DFT results

HSE06 gives (Sr, Zr)-codoped w-GaN with Sr on 4.17% and Zr on 4.17% of cation sites (fully relaxed Ga44Sr2Zr2N48 supercell, one special quasi-random structure) (remark: not checked against measurements) a longitudinal sound speed along c at open circuit of 7.60 km/s.
ωB97M-V/SMD//B3LYP-D4 predicts that the aqueous cleavage of the Si-O bond of Si(OSiH3)2(OH)-OSiH3 (a cluster model of SiO2) by H2SO4 (3 further explicit waters, etchant at 1 mol/L, its parts already together, associative path) (remark: this method missed its lab check) has a gas-phase electronic part of the Gibbs energy barrier at 25 °C of -91.1 kJ/mol, a continuum solvation part of the Gibbs energy barrier at 25 °C of 89.3 kJ/mol, a zero-point part of the Gibbs energy barrier at 25 °C of 4.5 kJ/mol, a thermal enthalpy part of the Gibbs energy barrier at 25 °C of -4.0 kJ/mol and an entropic (-TΔS) part of the Gibbs energy barrier at 25 °C of 69.8 kJ/mol.
r2SCAN+rVV10 gives the reaction N-H* + MoO2Cl2 → N-MoO2Cl* + HCl at a full inhibitor layer of 2,2,6,6-tetramethyl-3,5-heptanedione (enol) (bound by Hthd + NH2* → C11H19O2* + NH3; 1.7 per nm²) on amorphous Si3N4 with 4.3 NH2 and 4.3 NH per nm² (1.16 nm² cell) (remark: not checked against measurements; its edge-sharing tetrahedra may be unusually reactive; one patch of a glass that a learned potential made; the slab has a lower form) a reaction energy (from the separated reactants to the separated products) of 0.97 eV.
ωB97M-V//ωB97X-D3(BJ) gives gaseous Hf(MeCp)2(OMe)⁻ (anion of: methoxobis(methylcyclopentadienyl)hafnium) (remark: more diffuse functions might bind the anion more) a ground-state spin multiplicity of 1.